Calculated properties

BeLiBO₃ in P1̄, no. 2; r²SCAN; second-order elastic constant C24 -25.8 GPa; second-order elastic constant C25 -7.7 GPa; second-order elastic constant C26 18.4 GPa; second-order elastic constant C34 -6.8 GPa; second-order elastic constant C35 9.1 GPa; second-order elastic constant C36 -0.3 GPa